Computed values

Q: What does r²SCAN give for S substituted at Cu sites of the θ-CuAl2(001)/TiN(001) coincidence interface, Al-terminated on the θ-CuAl2 side (one solute atom per 0.72 nm², matched at 1:4 surface cells, rotated by 0°, TiN strained by 0.3% and 0.3%) (remark: not checked against measurements; an idealized interface, with no sites tried inside the TiN; the solute relaxes over 1 Å off that site)?
A: The segregation energy from its most stable form, off the lattice sites beside an empty Cu site, in bulk CuAl2 (negative if bound) (most stable site) is -0.70 eV.